Simulation summary

crystal & symmetry & system & method & remark & result \\
\hline
sodium nitrite (NaNO₂) & Imm2 & (0 1 0) surface plane, film thickness 8.1 Å & DFT (PBE) & doubtful: it includes the strain energy of another functional's geometry & γ_surf 0.33 J/m^2 \\
scandium(III) telluride (Sc₂Te₃) & R3̄m & ultrathin sheet, 3 monolayers & HSE06 hybrid DFT & - & IP 5.53 eV \\
Nb3WSi8 & Immm & neutral Nb vacancy (site 2 of 2), 36-atom cell, from the pure elements & r2SCAN meta-GGA & - & E_f 5.17 eV \\
RbGaF₄ & - & slab cut parallel to the (100) plane, thickness ≈ 7 Å, indices referred to the ordered cell, H substituted for the outermost F & HSE06@PBE & - & theoretical minimum direct band gap 8.043 eV \\